First-principles data

When the H-transfer step from adsorbed CH3CHO to the Pt(111) surface, CH3CHO* → CH3CO* + H* is calculated with harmonic transition-state theory on optB88-vdW//rev-vdW-DF2 (remark: the same calculation in rev-vdW-DF2 missed its lab check on barriers), the log10 of the forward rate constant in s⁻¹ (200 °C) is 12.1, the log10 of the forward rate constant in s⁻¹ (300 °C) is 12.2, the log10 of the forward rate constant in s⁻¹ (400 °C) is 12.3, the log10 of the backward rate constant in s⁻¹ (300 °C, per site at unit coverages) is 3.0 and the log10 of the reaction probability per collision from the gas (300 °C) is -1.3.